PBE+U gives Ba₂Cu₂CrO₅ (Immm) a heat of formation of -1.93 eV per atom.
DFT-PBEsol predicts that CaBrCl (calcium bromide chloride) (P2/m) has a static dielectric constant of 7.5.